DFT results

PBEsol on rescaled r2SCAN geometries gives interstitial C diffusion in TiSi2 (titanium silicide) (Cmcm, #63) (remark: not checked against measurements) a migration energy Em within the (010) plane excluding ZPE of 1.75 eV and a ZPE-corrected (010) in-plane migration barrier (ZPE from r2SCAN) of 1.71 eV.